First-principles data

According to r²SCAN molecular dynamics, one impact of a neutral 35 eV Ar atom on pristine tungsten (110) surface (incident along the normal, on a line that passes 0.87 Å from W at the top and 0.84 Å from W 2.1 Å below the top, slab at 0 K, depths below the host's highest atom, negative above it) (remark: one trajectory, not a mean) has a projectile depth in the 29 fs snapshot of -1.01 angstrom, a projectile depth in the 36.6 fs snapshot of -0.98 angstrom, a projectile depth in the 51.9 fs snapshot of -1.73 angstrom, a projectile depth in the 65.2 fs snapshot of -2.77 angstrom, a projectile depth in the 71.8 fs snapshot of -3.30 angstrom and a projectile depth in the 84.8 fs snapshot of -4.36 angstrom.
According to r²SCAN molecular dynamics, one impact of a neutral 75 eV Ar atom on bare (100) face of Si with tilted dimers in p(2×2) periodicity (incident along the normal, aimed at a point 0.1 Å from the highest Si atom, on a line that passes 0.10 Å from Si at the top and 1.82 Å from Si 1.4 Å below the top, slab at 0 K, depths below the host's highest atom, negative above it) (remark: one trajectory, not a mean) has a projectile depth in the 0.7 fs snapshot of -3.77 angstrom, a projectile depth in the 4.1 fs snapshot of -3.12 angstrom, a projectile depth in the 7.5 fs snapshot of -2.47 angstrom, a projectile depth in the 11 fs snapshot of -1.82 angstrom, a projectile depth in the 14.7 fs snapshot of -1.18 angstrom and a projectile depth in the 16.4 fs snapshot of -0.96 angstrom.
At the r²SCAN molecular dynamics level, one impact of a neutral 6.8 eV Xe atom on bare Pt(111) (incident at 30° from the normal, on a line that passes 1.24 Å from Pt at the top and 1.32 Å from Pt at the top, slab at 0 K, depths below the host's highest atom, negative above it) (remark: one trajectory, not a mean) shows a projectile depth in the 122.3 fs snapshot of -2.02 angstrom, a projectile depth in the 152.3 fs snapshot of -2.27 angstrom, a projectile depth in the 210.4 fs snapshot of -2.94 angstrom, a projectile depth in the 239.1 fs snapshot of -3.30 angstrom, a projectile depth in the 267.8 fs snapshot of -3.66 angstrom and a projectile depth in the 325.5 fs snapshot of -4.36 angstrom.
At the r²SCAN molecular dynamics level, one impact of a neutral 25 eV H atom on clean monoclinic HfO₂(1̄11) surface (incident along the normal, on a line that passes 0.80 Å from O 1.2 Å below the top and 1.59 Å from Hf 1.2 Å below the top, slab at 0 K, depths below the host's highest atom, negative above it) (remark: the slab is thin for this impact; one trajectory, not a mean) shows a projectile depth in the 31.6 fs snapshot of 14.73 angstrom.